Calculated properties

Formula, Functional, Result
CH3N(CH3)CH2C(CH3)O on Al-terminated θ-CuAl2(001), rev-vdW-DF2, shortest bond from adsorbate C to surface Al 2.08 Å; shortest bond from adsorbate O to surface Al 1.85 Å; shortest bond from adsorbate N to surface Al 2.14 Å; longest C-C bond length within the adsorbate 1.55 Å; C-O bond length within the adsorbate 1.51 Å; longest C-N bond length within the adsorbate 1.50 Å
CH2CNH adsorbed on the Al-terminated RuAl(100) surface, rev-vdW-DF2, shortest bond from adsorbate C to surface Al 2.05 Å; shortest bond from adsorbate N to surface Al 1.96 Å; C-H bond length within the adsorbate 1.10 Å; C-C bond length within the adsorbate 1.43 Å; C-N bond length within the adsorbate 1.34 Å; N-H bond length within the adsorbate 1.03 Å